Calculated properties

r²SCAN predicts that the (001) face of orthorhombic perovskite SrOsO3 has a work function of 4.87 eV.

HSE06 gives ilmenite iron(II) titanate a calculated band gap of 1.87 eV.

r2SCAN+U predicts that AlMoO3 (P21/m) has a largest atomic moment of 1.72 μB, a magnetisation of 0.00 T and a lead of parallel spins over the best other order of -78 meV per magnetic atom.

Slack's formula on r2SCAN+rVV10's elastic constants gives AlAsO3 (R-3) a lattice thermal conductivity at 300 K by Slack's formula of 2.5 W/(m K).

r²SCAN gives Cr4GaAlC2 (P-6m2) a shear modulus of 127 GPa and a Young's modulus of 304 GPa.

r²SCAN gives Nb3B2 (P4/mbm) a net magnetic moment of 0.00 μB/atom.

r²SCAN predicts that the (01-11) surface of Cs2SnF6 (P-3m1) has a surface energy of 0.18 J/m2.

r2SCAN with the gap of HSE06, with independent particles predicts that Ga2SiS (I-42d) has a highest principal refractive index at 1550 nm of 3.22.